First-principles data

## zb-Al0.75Sc0.25N:B with B on 8.33% of cation sites, zero stress, one Al32Sc12B4N48 special quasirandom structure (SQS)
PBEsol results
remark: not checked against measurements
lattice constant a: 4.452 Å

## Rh(111) slab, initially bare, with H surface coverage of 4.0 atoms per square nanometre, periodic surface cell, 0.75 nm² in area
RPBE//r2SCAN+rVV10 results
remark: r2SCAN+rVV10 missed its lab check on level shifts; r2SCAN+rVV10's magnetism here may be an artefact
work function: 5.05 eV
change in work function from the unmodified surface: 0.06 eV

## rocksalt magnesia, Ti interstitial, atoms exchanged with reservoirs of the pure elements
HSE06 results
remark: a lower state may be missing; the guest may have taken a host atom's site; a hybrid suits this metal reservoir poorly; not checked against measurements
formation energy with Fermi level at valence band top (charge +4): -4.97 eV

## reactant complex of the gas-phase oxidative addition MoCp2 + SiH2Cl2 → MoH(SiHCl2)Cp2, in the S = 1 spin state
PW6B95-D3(BJ)//ωB97X-D3(BJ) results
remark: not checked against measurements
enthalpy at 298 K relative to the separated reactants: -17.9 kJ/mol

## hexagonal wurtzite ZnO containing magnesium on 50% of cation sites, arranged as whole columns along [0001], no external stress, supercell composition Zn24Mg24O48, one polar domain
r2SCAN+rVV10 results
clamped-ion piezoelectric constant e33: -0.39 C/m²
internal-strain part of the piezoelectric constant e33: 1.90 C/m²
clamped-ion elastic constant C33: 283 GPa

## wurtzite-type GaN with yttrium substituted on 8.33% of the cation sites, zero stress, single Ga44Y4N48 SQS, monodomain state
r2SCAN+rVV10 results
clamped-ion piezoelectric constant e33: -0.87 C/m²
internal-strain part of the piezoelectric constant e33: 1.99 C/m²
clamped-ion elastic constant C33: 424 GPa

## H3PO4-mediated W–O bond scission in the WO3 model cluster WO2(OH)-OWO2OH in water, 3 added explicit waters, c(etchant) = 1 mol/L, via initial addition of the new group to the metal
PBE0-D3(BJ)/SMD//B3LYP-D4 results
remark: this method missed its lab check; rough, as its top isn't a saddle; the metal has fewer neighbors than in many solids, so may react far more easily than its film; the metal may hold too few waters; ωB97M-V's barriers on metals are below measured ones; forms with a further bridge, which can be much lower, were left out
Gibbs energy barrier at 25 °C (largest rise from the reactants or any minimum reached first): 23.1 kJ/mol
log10 of the Eyring rate per bond in s⁻¹ (25 °C, 1 mol/L of etchant): 8.7

## freestanding (011)-oriented HfO2 thin film 8 cation layers thick, cut from the ferroelectric orthorhombic Pca2_1 phase, polar axis c, in-plane lattice relaxed, with areas as cut, with 1 × (OH⁻ added on the positive face and H⁺ added on the negative face) per 37 Å² cell
r2SCAN+rVV10 results
remark: not checked against measurements
mean cation Bader charge in cation layer 1 (counted from the polarization's positive face): 2.60 e
mean cation Bader charge in cation layer 2 (counted from the polarization's positive face): 2.64 e
mean cation Bader charge in cation layer 3 (counted from the polarization's positive face): 2.65 e
mean cation Bader charge in cation layer 4 (counted from the polarization's positive face): 2.65 e
mean cation Bader charge in cation layer 5 (counted from the polarization's positive face): 2.66 e
mean cation Bader charge in cation layer 6 (counted from the polarization's positive face): 2.65 e

## the gas-phase dissociation CH2FCF2⁺ → C2HF3⁺ + H, parent molecule: 1,1,2-trifluoroethyl radical
ωB97M-V//ωB97X-D3(BJ) results
remark: not checked against measurements
dissociation energy at 0 K: 3.43 eV

## beta-silicon nitride (space group No. 176), Cd on the Si site, total magnetic moment 1 μB for q = -1 and 0 μB for q = -2
HISS results
remark: such values missed their lab check
vertical emission energy if radiative (electron capture at charge -1): 3.70 eV
vertical photoionization energy (electron release from charge -2): 5.58 eV
vertical emission energy if radiative (hole capture at charge -2): 1.04 eV
vertical photoionization energy (hole release from charge -1): 2.92 eV

## gaseous WO3
PBE0-D3(BJ) results
dipole moment: 5.62 D
HOMO energy: -8.93 eV
calculated HOMO-LUMO gap: 4.00 eV
zero-point energy: 23.9 kJ/mol
standard entropy at 298 K: 289 J/(mol K)

## reaction CH* → C* + H* on Si-terminated IrSi(011) (axes b < a < c)
rev-vdW-DF2 results
remark: the surface itself rearranges
C-H distance in the transition state (breaking bond): 1.74 Å
magnitude of the transition state's imaginary frequency (rigid slab): 824 cm-1
net Bader charge on the adsorbate in the transition state: -0.93 e
zero-point correction to the forward barrier: -0.13 eV

## Si(100)-(2×1), with one H on each dimer atom, ordered monolayer of the alkene C6H12 (Si-H* + R-CH=CH2 → Si-CH2CH2R*, R = butyl), 3.38 molecules per nm², 2 per cell
rev-vdW-DF2 results
remark: not checked against measurements
reaction energy per molecule (from the uncoated surface and the gas, negative if favourable): -1.71 eV
reaction energy per area (from the uncoated surface and the gas, negative if favourable): -5.8 eV/nm²

## amorphous Al2O3 with 7.2 F per nm², reaction F* + RuO4 → RuO4F* (bound by one of its O in the place of that F), 1.11 nm² cell
r2SCAN+rVV10 results
remark: this method missed its lab check on barriers; one patch of a glass that a learned potential made; the slab has a lower form
activation barrier (from the adsorbed state): 1.01 eV
transition-state energy (relative to the separated reactants): 0.07 eV

## TiAl (space group P4/mmm), H migration by the interstitial mechanism
RPBE on rescaled r2SCAN geometries results
remark: not checked against measurements; run without spin, though r2SCAN would give the crystal moments
migration barrier for diffusion in three dimensions (without zero-point energy): 0.76 eV
migration barrier for diffusion in three dimensions (with zero-point energy from r2SCAN): 0.77 eV

## non-crystalline In2O3, O atom (bonded to 4 In; 3.93 Å from the defect) at interstitial H (charge -1; as a hydroxyl; nearest metals In at 2.6 Å, In at 2.7 Å, In at 2.8 Å, In at 2.9 Å and In at 3.0 Å)
LAK on r2SCAN geometries results
remark: such values missed their lab check; a learned potential made the glass; metals trap two of the electrons, and in HSE06 such forms are almost never as stable as charge +1; includes a lasting rearrangement of the glass
quadrupole coupling C_Q of ¹⁷O: 2.53 MHz